AuLi (Pm-3m, cubic), on the lattice of AuMg by PBE => density of states N(E) averaged over approximately EF ± 0.2 eV 0.222 states/eV per atom, average Fermi velocity 10.97 10⁵ m/s, C11 17.58 GPa, C12 22.21 GPa, C44 22.60 GPa
Hf2TiVSi4 (Pmm2) by PBE => density of states N(E) averaged over approximately EF ± 0.2 eV 0.646 states/eV per atom
FeCo2Ni (Cmmm) by PBEsol => density of states N(E) averaged over approximately EF ± 0.2 eV 0.919 states/eV per atom, average Fermi velocity 2.972 10⁵ m/s, spin polarization near the Fermi level -67.60 %, maximum atom-resolved spin moment 2.596 Bohr magnetons
body-centered cubic potassium by PBE => density of states N(E) averaged over approximately EF ± 0.2 eV 0.760 states/eV per atom, average Fermi velocity 8.165 10⁵ m/s, GH 1.23 GPa, Young's modulus (Voigt–Reuss–Hill average) 3.33 GPa, C11 4.08 GPa, C12 3.40 GPa [lab value: shear modulus = 1.3 GPa (bcc), Young's modulus = 3.6 GPa (bcc), C11 = 3.7 GPa (300 K), C12 = 3.14 GPa (A2, single crystal, 298 K, adiabatic)]